Computed values

1. free-standing (010) slab of monoclinic (P21/c) HfO2 with 6 cation layers, 4 H2O adsorbed on each surface per 26 Å² cell: HSE06 on r2SCAN+rVV10 geometries (remark: not checked against measurements; some molecules are loosely bound and turn easily; sensitive to the arrangement of H; the k-mesh can miss a band edge) E_vac − E_VBM averaged over both surfaces 6.45 eV, χ (mean of both faces) 0.92 eV, calculated band gap (counting any surface states) 5.53 eV
2. unsupported (111) nanosheet comprising 8 cationic layers of orthorhombic Pca21-ZrO2, polar axis [001], F-substituted surfaces, 4 O per 46 Å² on each face exchanged for 2 F apiece: r2SCAN+rVV10 (remark: the same calculation in HSE06 missed its lab check; the k-mesh can miss a band edge) IP (bulk VBM, P⁺ surface) 7.85 eV, ionization energy (IE) from the bulk VBM at the face with negative polarization charge 9.75 eV
3. free-standing (111) slab of monoclinic (P21/c) Hf0.5Zr0.5O2 with 5 cation layers, Hf and Zr on alternating planes, each surface covered with 6 H2O per 49 Å² cell: r2SCAN+rVV10 (remark: the same calculation in HSE06 missed its lab check; some molecules are loosely bound and turn easily; sensitive to the arrangement of H; the k-mesh can miss a band edge) bulk-referenced ionization potential on the side with the higher vacuum level 6.14 eV, ionisation potential from the bulk valence band maximum at the lower-vacuum-level face 6.10 eV
4. freestanding TiO2 thin film with (001) surfaces and 4 cation layers derived from the orthorhombic α-PbO2-type structure (Pbcn), bare slab, Miller indices for a 4.5 × 5.5 × 4.9 Å cell: HSE06 on r2SCAN+rVV10 geometries (remark: this method missed its lab check; the k-mesh can miss a band edge) bulk-referenced ionization potential (average of the two surfaces) 8.17 eV